DFT results

Co2PdPt4Cu (P4mm, No. 99) was studied in r²SCAN, where its nearest neighbours (Co–Pt) equals 2.61 Å, its nearest neighbours (Pt–Cu) equals 2.63 Å and its nearest neighbours (Pd–Pd) equals 2.71 Å.

Within r2SCAN+rVV10, La3BiS6 (R-3, No. 148) is found to have a gap slope with pressure of -16.5 meV/GPa, a calculated gap slope with log volume of 1.02 eV, a calculated least direct gap slope with log volume of -0.13 eV and a hydrostatic bulk modulus of 61.6 GPa.

PbBi2F8 (C2/m, No. 12) was studied in r²SCAN, where its mean Bader basin volume (Pb) equals 20.5 Å³, its mean Bader basin volume (Bi) equals 15.9 Å³ and its mean Bader basin volume (F) equals 13.5 Å³.

Within r2SCAN+rVV10, Y5Sb4Se (Immm, No. 71) is found to have a reflectance (450 nm) of 37 %, a reflectance (550 nm) of 38 %, a reflectance (633 nm) of 37 % and a reflectance (650 nm) of 37 %.